Calculated properties

BiNiLaBaO6 [Cm], neutral missing O atom (site 3 of 4), 30-atom cell | r²SCAN+rVV10 (remark: doubtful: the cells may be in different spin or electronic states, so their differences needn't come from the stated change) | net spin magnetisation per cell: 6 Bohr magnetons